Formula	Space group	Case	Functional	Remark	Energy of substitution [eV]
B2PAs	Cm	Se atom occupying a P lattice site, +1.2% (10-10) biaxial strain ({211} of the parent cubic lattice), 1 out of 9 replaced	mBEEF	doubtful: it includes the strain energy of another functional's geometry	2.5
Ag4Al7 intermetallic	P1	Zn atom occupying an Ag lattice site (site 2 of 4), on 1 of 12 sublattice sites	HSE06 hybrid DFT	doubtful	0.0
CaScTiPt2 intermetallic	I-4m2	Nb atom occupying a Sc lattice site, on 1 of 5 sublattice sites	r2SCAN meta-GGA	-	1.2
RaCdSbF	P4/nmm	Sn substituting for Sb, 1 in 8	rMS-RPBEl	doubtful: it includes the strain energy of another functional's geometry	0.8
Au9CuIn2	P4/mmm	Hg substituting for Au (site 3 of 4), 1 in 18	GGA-PBEsol	-	0.5
SrPt4In intermetallic	F-43m	Tl atom occupying an In lattice site, on 1 of 4 sublattice sites	PET-OMat-S (machine-learned potential)	-	0.4
padmaite (PdBiSe)	-	Ni atom occupying a Pd lattice site, on 1 of 8 sublattice sites	BEEF-vdW	doubtful: it includes the strain energy of another functional's geometry	0.4
indium gallium selenide (InGaSe2)	P-6m2	Sn atom occupying a Ga lattice site (next to 1 In and 3 Se), on 1 of 12 sublattice sites	r2SCAN+D3(BJ)	-	1.4
CaWO4	I41/a	Au substituting for W, 1 in 8	HSE06 hybrid DFT	-	14.9
CaNi2SiAs	I4mm	Ga atom occupying an As lattice site, on 1 of 5 sublattice sites	GGA-PBEsol	-	0.8
Sr3SbO6	R-3	Ta atom occupying a Sr lattice site (site 1 of 2), on 1 of 12 sublattice sites	r2SCAN+D3(BJ)-ATM+SOC	-	-8.2
PtZn2Al	P63/mmc	Sn substituting for Al, 1 in 8	GGA-PBEsol	-	1.2
Ga3Al5N7P	P3m1	Sc atom occupying an Al lattice site (site 1 of 5), on 1 of 15 sublattice sites	r2SCAN meta-GGA	-	-0.5
indium copper gallium oxide (InCu3Ga4O8)	Pmm2	Pb atom occupying a Ga lattice site (site 1 of 2), on 1 of 8 sublattice sites	vdW-DF2	-	3.5
magnesium silver tin telluride (MgAg2SnTe4)	I-4	Si atom occupying a Sn lattice site, on 1 of 5 sublattice sites	DFT-LDA	doubtful: it includes the strain energy of another functional's geometry	0.3
SrMg4La5	P4/mmm	Zr substituting for La (8-fold site), 1 in 20	r2SCAN meta-GGA	doubtful	0.8
beta-As2Te3	R-3m	Ag substituting for As, 1 in 14	rev-vdW-DF2	-	0.3
CoNi2Cu2Al5 intermetallic	P4mm	In atom occupying an Al lattice site (next to 6 Al, 4 Co and 4 Cu), on 1 of 20 sublattice sites	GGA-PBEsol	-	1.4
lead titanium niobium oxide (Pb2TiNbO6)	Fm-3m	Al atom occupying a Pb lattice site, on 1 of 8 sublattice sites	HSE06 hybrid DFT	-	0.4
rhombohedral bismuth	-	substitutional Ag dopant, on 1 of 32 sublattice sites	DFT-LDA	doubtful	1.2
MoAl5 intermetallic	P6322	Cu atom occupying a Mo lattice site, on 1 of 8 sublattice sites	DFT-LDA	doubtful: it includes the strain energy of another functional's geometry	2.1
Ni2Ag2In5Bi intermetallic	P3m1	Pb atom occupying an In lattice site (6-fold site), on 1 of 15 sublattice sites	MS-PBEl	doubtful: it includes the strain energy of another functional's geometry	0.6
GeBi2Te4	R-3m	Cd atom occupying a Bi lattice site, on 1 of 8 sublattice sites	r2SCAN+rVV10	-	0.2
InSnI3	Cmcm	Cl substituting for I (site 2 of 2), 1 in 18	HSE06 hybrid DFT	-	-0.5
In4AlP3Sb2	I-4m2	Ga substituting for In (next to 4 P), 1 in 12	GGA-PBEsol	doubtful: it relaxed to a cell whose proportions differ from the given one's by over 8%	-0.2
β-tungsten	-	substitutional Li dopant (12-fold site), on 1 of 32 sublattice sites	MACE-MPA-0 (machine-learned potential)	-	1.5
Nb6CN5	P-6m2	Bi atom occupying a Nb lattice site (site 1 of 3), on 1 of 24 sublattice sites	MS-PBEl	doubtful: it includes the strain energy of another functional's geometry	6.4
rocksalt scandium mononitride	-	Ca atom occupying a Sc lattice site, on 1 of 27 sublattice sites	PET-OMat-S (machine-learned potential)	-	3.2
B20 nickel monosilicide	P213	Ti atom occupying a Ni lattice site, on 1 of 16 sublattice sites	HSE06 hybrid DFT	-	-0.4
Mo5RuAgAl intermetallic	Pmm2	Cd atom occupying an Al lattice site, on 1 of 4 sublattice sites	GGA-PBEsol	-	2.0
In3Sn	P4/mmm	Ga substituting for Sn, 1 in 8	PET-OMat-S (machine-learned potential)	doubtful: it relaxed to a cell whose proportions differ from the given one's by over 8%	0.1
Ti3IrRhIn3 intermetallic	P3	Pt atom occupying a Rh lattice site, on 1 of 6 sublattice sites	TM	doubtful: it includes the strain energy of another functional's geometry	-0.2